Simulation summary

| Compound | Symmetry | Method | High-frequency dielectric constant | Refractive index n | n_max − n_min | Electronic zero-frequency reflectivity R(0) | Electronic part of the polarisability (α_el) [Å³ per formula unit] |
|---|---|---|---|---|---|---|---|
| HgMgTe2 | P-4m2 | HSE06 | 7.39 | 2.72 | 0.076 | 0.214 | 22.1 |
| Ce2NCl3 | Ibam | HSE06 | 3.99 | 2.00 | 0.101 | 0.111 | 17.2 |